Computed values

According to optB88-vdW, ordered Hf0.25Ti0.25Zr0.5Se0.5Te1.5 (space group No. 1) (remark: doubtful: it includes the strain energy of another functional's geometry) has a ΔE_mix vs. Cm HfZrSeTe3 and Cm TiZrSeTe3 of 2.580 meV per atom.